DFT results

Task: estimate the GGA-PBEsol result for NiW2B2 (space group Immm, No. 71).
Answer: volume 10.2 Å³/atom

Task: estimate the r²SCAN result for Sr3VPO8 (space group R3m).
Answer: volume 13.5 Å³/atom

Q: What does GGA-PBEsol give for SrCaAg4 (space group C2)?
A: The volume is 23.4 Å³/atom.

Task: estimate the GGA-PBEsol result for MgZnO2 (space group P4/nmm).
Answer: volume 9.5 Å³/atom

Task: estimate the r²SCAN result for In2AgCuNi2 (space group Amm2, No. 38).
Answer: volume 17.3 Å³/atom

Task: estimate the MACE-MPA-0 (machine-learned potential) result for PtAgO2 (space group P2/m).
Answer: volume 14.2 Å³/atom

Task: estimate the r²SCAN result for K2HgGeSe4 (space group I-42m).
Answer: volume 28.0 Å³/atom

Task: estimate the r²SCAN result for AuPd3Fe2 (space group P4/mmm, No. 123).
Answer: volume 14.6 Å³/atom

Task: estimate the MS1 result for Be2LiNaP2 (space group P-3m1, No. 164).
Answer: volume 15.4 Å³/atom

Q: What does PET-MAD-S 1.6 (machine-learned potential) give for Sn3Pd6Sr3As2P (space group Fmm2, No. 42)?
A: The volume is 21.5 Å³/atom.

Task: estimate the r²SCAN result for Al5Ga (space group P-3m1, No. 164).
Answer: volume 16.0 Å³/atom

Task: estimate the GGA-PBEsol result for MoNbN2 (space group P6_3/mmc, No. 194).
Answer: volume 10.2 Å³/atom

Q: What does GGA-PBEsol give for Ni5PdTe3Se5 (space group Cm, No. 8)?
A: The volume is 19.0 Å³/atom.

Task: estimate the r²SCAN result for Ru3NbTi2 (space group P4/mmm, No. 123).
Answer: volume 14.8 Å³/atom

Task: estimate the GGA-PBEsol result for Tl2S2Te (space group Cmc2_1, No. 36).
Answer: volume 26.7 Å³/atom

Task: estimate the HSE result for MoW5Si2 (space group P-4m2).
Answer: volume 14.7 Å³/atom

Q: What does PET-OMat-S (machine-learned potential) give for PbSr2Ba2GeS8 (space group Pm, No. 6)?
A: The volume is 29.0 Å³/atom.

Task: estimate the MACE-MPA-0 (machine-learned potential) result for Ba2Sb2AsP3 (space group P1, No. 1).
Answer: volume 29.0 Å³/atom

Task: estimate the SevenNet-0 (machine-learned potential) result for TcPtO4 (space group P21/c).
Answer: volume 11.2 Å³/atom

Q: What does r²SCAN give for Zn2CdSTeSe (space group Cm, No. 8)?
A: The volume is 25.5 Å³/atom.

Task: estimate the HISS+SOC result for Sn2GeSe4 (space group C2/m).
Answer: volume 25.6 Å³/atom

Task: estimate the MACE-MPA-0 (machine-learned potential) result for lithium indium selenide (space group I4_1/amd, No. 141).
Answer: volume 22.5 Å³/atom

Q: What does HSE give for Hf2TiGe2 (space group C2/m)?
A: The volume is 18.2 Å³/atom.

Q: What does SevenNet-l3i5 (machine-learned potential) give for Ge4Si3C (space group Cm, No. 8)?
A: The volume is 19.2 Å³/atom.